The initial uptake of bis(cyclopentadienyl)dimethylhafnium after the inhibitor bis(dimethylamino)dimethylsilane (100 Pa; a full layer wherever it stays) on bare copper(111) versus amorphous SiO2, OH coverage 4.1 nm⁻² (P_prec = 10 Pa) was studied in transition-state theory on rev-vdW-DF2//r2SCAN+rVV10 (no better than guessing on published processes) (remark: this method missed its lab check on sticking probabilities; first steps on ideal surfaces, not a film's selectivity; one patch of a glass that a learned potential made; the limits are for a further step that takes 1 s or no time; the slab has a lower form; this approach missed its lab check on selectivity; uptake on Cu(111) may be too high; uptake on SiO2 is rough), where its lower limit of log10 of the uptake rate on Cu(111) over that on SiO2 (150 °C) equals 4.5, its lower limit of log10 of the uptake rate on Cu(111) over that on SiO2 (250 °C) equals 3.5, its upper limit of log10 of the uptake rate on Cu(111) over that on SiO2 (150 °C) equals 10.1 and its upper limit of log10 of the uptake rate on Cu(111) over that on SiO2 (250 °C) equals 8.3.